Computed values

W2Mo2S7Se [P3m1, No. 156], V_W^× (next to 3 S and 3 Se), 36-atom cell, chemical potentials of the pure elements
functional: rev-vdW-DF2
E_f: 5.10 eV